TaN (P-6m2), palladium impurity atoms dissolved, chemical-potential range limited by precipitation of the pure elements or by vacancies forming spontaneously, without other compounds as competing phases | DFT (r2SCAN) (remark: not checked against measurements) | activation energy for interstitial diffusion at equilibrium under Ta-rich conditions, referenced to the most stable site 10.33 eV | activation energy for interstitial diffusion at equilibrium under N-rich conditions, referenced to the most stable site 12.98 eV
4H-SiC (P6₃mc), Sc-F pair (Sc_Si–Fᵢ), minimum-energy configuration at every charge state | hybrid DFT (HSE06) (remark: not checked against measurements) | (0/2-) CTL above the VBM 1.61 eV | pressure coefficient of the energy separation from the VBM up to the (0/-2) level -5 meV/GPa | linear pressure coefficient of E_CBM − ε(0/-2) 8 meV/GPa
InGaZnO₄ (amorphous, quench rate = 270 K/ps), O atom (bonded to 1 In, 1 Ga and 1 Zn; 2.03 Å from the defect) at interstitial H (charge +1; as a hydroxyl; nearest metals Zn at 2.3 Å, Zn at 2.6 Å, In at 2.7 Å, Ga at 2.7 Å and Zn at 2.7 Å) | DFT (r2SCAN) (remark: such values missed their lab check; a learned potential made the glass) | C_Q(¹⁷O) 5.55 MHz | quadrupolar asymmetry 0.24
a-In–Ga–Zn–O with cation ratio In:Ga:Zn = 2:1:2, O atom (bonded to 3 In and 1 Ga; 3.98 Å from the defect) at interstitial H (charge +1; as a hydroxyl; nearest metals Zn at 2.4 Å, Zn at 2.5 Å, Zn at 2.5 Å, In at 2.6 Å and In at 3.0 Å) | DFT (r2SCAN) (remark: such values missed their lab check; a learned potential made the glass; includes a lasting rearrangement of the glass) | C_Q(¹⁷O) 3.03 MHz | quadrupolar asymmetry 0.80
AlI₃(ad) → AlI₂(ad) + I(ad) on Al/Ni-terminated NiAl(110) precovered with CO at 8.5 × 10¹⁴ cm⁻², surface cell area 0.94 nm² | r2SCAN+rVV10//rev-vdW-DF2 (remark: the same calculation in rev-vdW-DF2 missed its lab check on clean surfaces' barriers) | activation energy (E_a) relative to the adsorbed reactant state 0.72 eV
step in which adsorbed CH₂CHCC and adsorbed O react to give adsorbed CHCHCC and adsorbed OH on Rh(100) | optB88-vdW//rev-vdW-DF2 (remark: the same calculation in rev-vdW-DF2 missed its lab check) | E_a relative to separately adsorbed reactants 1.33 eV
PtAl₂ (Fm-3m), interstitial B atom (Bᵢ), host Pt forced off its site and replaced there by B, exposed to 1 bar B₂H₆ + 1 bar H₂, compound formation suppressed | r2SCAN+rVV10 on rescaled r2SCAN geometries (remark: not checked against measurements; the lowest interstitial has a host atom off its site, which may take a high barrier to reach; in the undisturbed crystal it would dissolve less, bind to vacancies much more strongly and perhaps move faster) | log10 of the equilibrium concentration of dissolved B in atoms per host atom at 100 °C -9.9 | log10 of the equilibrium concentration of dissolved B in atoms per host atom at 400 °C -2.8
clean GaAs(110), F atom (bonded to As of the surface) of reacted F2 (split into F (on As) and F (on Ga)), coverage 0.74 × 10¹⁴ cm⁻² | HSE06 ΔSCF on r2SCAN+rVV10 geometries (remark: not checked against measurements; other products may be lower) | F 1s BE shift (reference: F attached to F in F₂ vapor) -7.43 eV
gaseous Mo(iPr)F5, name: pentafluoro(isopropyl)molybdenum | G0W0@ωB97X-D3(BJ)//ωB97X-D3(BJ) (remark: not checked against measurements) | binding energy of occupied level 1, counted from the highest, with levels of like energy grouped 10.8 eV | binding energy of occupied level 2, counted from the highest, with levels of like energy grouped 13.3 eV | binding energy of occupied level 3, counted from the highest, with levels of like energy grouped 14.1 eV | binding energy of occupied level 4, counted from the highest, with levels of like energy grouped 14.3 eV | binding energy of occupied level 5, counted from the highest, with levels of like energy grouped 14.5 eV | binding energy of occupied level 6, counted from the highest, with levels of like energy grouped 14.7 eV
isolated Cd atom on substrate-free 1H-WS₂ single layer with a same-side S vacancy pair on nearest-neighbour sites of the upper face, at the site where it settles coming from above | r2SCAN+rVV10 (remark: this method missed its lab check) | Δz from the sheet mid-plane (positive upward) 2.45 Å
GaSb-I, Si-H pair (Si_Sb–Hᵢ), trigonal C_3v center, charge q = 0 | HSE06 at r2SCAN's lattice | H-Si bond distance at the defect in the 64-site cell with one k-point 1.557 Å
CH2OH adsorbed on Ru(0001) precovered with 1.3 cod per nm², 1.59 nm² cell, cod: 1,5-cyclooctadiene | RPBE//rev-vdW-DF2 (remark: the same calculation in rev-vdW-DF2 missed its lab check on clean surfaces) | formation energy taking CH₄(g), H₂O(g) and H₂(g) as reference states 1.85 eV